{"compound": "HfInNTi", "space_group": "P3̄m1", "method": "r²SCAN+rVV10", "compression modulus [GPa]": 156}
{"compound": "Al2HfO5", "space_group": "Cmcm", "system": "interstitial S", "method": "the study of a defect (r²SCAN, against HSE06's band edges)", "defect formation energy at mid-gap under the most favorable growth conditions [eV]": 3.58, "formation energy of the interstitial with the Fermi level at midgap, referenced to the pure element [eV]": 3.58}
{"compound": "CuAu-ordered GaInSb₂ (100) surface", "space_group": "P4̄m2", "method": "r2SCAN", "r2SCAN molecular adsorption energy of CO₂ [eV]": -0.15}
{"compound": "α-Ta (310) surface", "method": "r2SCAN", "surface energy σ [J/m2]": 2.75, "measured": "Ta (bcc, Im-3m): mean surface energy 2.9 J/m² (best value, extrapolated to 0 K)"}
{"compound": "RbUBr6", "space_group": "R-3", "system": "(11-20) surface", "method": "the study of adsorption in HSE06 (starting from r²SCAN+rVV10's structures)", "CO adsorption energy (HSE06) [eV]": -0.09}
{"compound": "Co₂Ga₂Ge (0001) surface", "space_group": "P3̄m1", "system": "nonmagnetic calculation", "method": "r²SCAN+rVV10", "surface energy σ [J/m2]": 1.89}
{"compound": "AuEu₂Pb", "space_group": "P4/mmm", "system": "neutral Vac(Au) center", "method": "r2SCAN", "total magnetic moment difference (cell with one vacancy minus perfect cell) [Bohr magnetons]": 0.21}
{"compound": "IrO₁₂Sc₆", "space_group": "R3̄", "method": "r2SCAN", "formation energy per atom [eV/atom]": -3.20}
{"compound": "FeSbZr", "space_group": "F4̄3m", "method": "r2SCAN", "theoretical bandgap [eV]": 0.00}
{"compound": "Ge₂O₇Sc₂", "space_group": "P2₁/m", "method": "r²SCAN+rVV10", "total magnetic moment per atom [μB/atom]": 0.00}
{"compound": "2H-AsGa (101̄0) surface", "method": "r2SCAN", "ionisation energy [eV]": 5.09, "measured": "AsGa (F-43m): ionisation energy 5.47 eV (vacuum-cleaved surface)"}
{"compound": "CdCu₄P₁₀", "space_group": "R3m", "method": "r2SCAN", "rigidity modulus [GPa]": 39, "Young's modulus (Y) [GPa]": 91}
{"compound": "Fe₇Ga₃ (201̄) surface", "space_group": "C2/m", "method": "r2SCAN", "workfunction [eV]": 4.50}
{"compound": "Bi₂ClLuO₄", "space_group": "P4/mmm", "method": "r2SCAN", "electronic dielectric permittivity εel (r2SCAN meta-GGA)": 5.10}
{"compound": "CaLaPd₄Si₄ (103) surface", "space_group": "P4/mmm", "method": "r2SCAN", "workfunction [eV]": 3.74}
{"compound": "BN₂Zr₄", "space_group": "Cmcm", "method": "r2SCAN", "H adsorption energy (r2SCAN) [eV]": -1.44}
{"compound": "AgMgInSe3", "space_group": "P-4", "method": "r²SCAN+rVV10", "density [g/cc]": 4.96, "decomposition energy (negative if stable) [meV atom⁻¹]": 16, "cohesive energy [eV/atom]": 3.43}
{"compound": "B₄Co₁₉Si₈", "space_group": "C2", "method": "r2SCAN", "compression modulus [GPa]": 235}
{"compound": "GaSb15Br48", "space_group": "Cm", "system": "(100) surface", "method": "r²SCAN+rVV10", "surface energy σ [J/m2]": 0.15}
{"compound": "Ca₈Cr₇F₄₀In", "space_group": "P1̄", "method": "r²SCAN+U", "rigidity modulus [GPa]": 34, "Young's modulus (Y) [GPa]": 87}
{"compound": "RuSi₂", "space_group": "C2/m", "system": "face: (2 0 -1)", "method": "r²SCAN, with faces that a learned potential relaxed and DFT didn't", "nanoparticle formation energy ΔEf at a size of 5 nm, using slab models relaxed only with a machine-learned interatomic potential [eV/atom]": -0.252}
{"compound": "Dy₂FeN₃", "space_group": "Immm", "method": "r2SCAN", "remark": "4f moments left out", "total magnetic moment per atom [μB/atom]": 0.00}
{"compound": "InGa2N3", "space_group": "Cmc21", "system": "(310) surface", "method": "band alignment in G0W0 (on r²SCAN's bands)", "remark": "about 0.4 eV less on a face of like energy", "height of the G0W0 conduction band minimum above the proton reduction level at pH 7 [eV]": -0.30, "limiting driving force for water splitting at pH 7 on the most stable surface (G0W0) [eV]": -0.30}
{"compound": "In₁₅PdS₈Se₁₆", "space_group": "P1", "method": "r²SCAN+rVV10", "remark": "the magnetic order is undecided", "total magnetic moment per atom [μB/atom]": 0.03}
{"compound": "BiInTe", "space_group": "Pnma", "method": "G0W0 from r²SCAN (with r²SCAN's spin-orbit coupling added)", "theoretical smallest direct gap from G0W0 with spin-orbit coupling [eV]": 0.54, "theoretical difference between the direct and fundamental band gaps (G0W0+SOC) [eV]": 0.03}
{"compound": "KLaO₃Pd", "space_group": "C2/m", "method": "TASK", "theoretical bandgap [eV]": 0.68}
{"compound": "Co₇O₄₈SnSr₁₆Te₈", "space_group": "P1̄", "method": "r²SCAN+U", "formation energy per atom [eV/atom]": -2.23}
{"compound": "orthorhombic Cr₂Mo₃O₁₂", "method": "r²SCAN+U", "theoretical bandgap [eV]": 2.93}
{"compound": "yellow-phase CsSnI3", "space_group": "Pnma", "system": "(101) surface", "method": "r²SCAN+rVV10", "surface energy σ [J/m2]": 0.21}
{"compound": "Cl₄GdNa", "space_group": "P1̄", "method": "HSE06", "theoretical direct gap Eg^dir [eV]": 5.72, "bandgap calculated with spin–orbit coupling (SOC) [eV]": 5.46}
{"compound": "CsNdO₂", "space_group": "P6₃/mmc", "method": "HSEsol", "remark": "4f levels left out", "theoretical bandgap [eV]": 4.18}
{"compound": "Al₂NiY", "space_group": "Cmcm", "method": "PBEsol", "theoretical bandgap [eV]": 0.00}